DFT (PBEsol) predicts that the (11-20) surface of LiPd (No. 187) (6.9 Å film) (remark: doubtful) has a density of states within about 0.2 eV of the Fermi energy of 0.416 states/eV per atom.
DFT (PBE) predicts that the (001) surface of delta-hafnium(III) nitride (9.0 Å film) has a density of states within about 0.2 eV of the Fermi energy of 0.438 states/eV per atom.